{"compound": "zinc-blende GaAs", "space_group": "F-43m", "system": "B on Ga's site next to Te on As's site, charge +1, atom: As with 1 B at 2.15 Å and 3 Ga at 2.49 to 2.50 Å, 2.1 Å from the defect", "method": "HSE06 ΔSCF on r2SCAN geometries", "remark": "such values missed their lab check; one k-point can split like atoms by about 0.3 eV", "ΔEB(As 3d) relative to the perfect crystal [eV]": 0.50}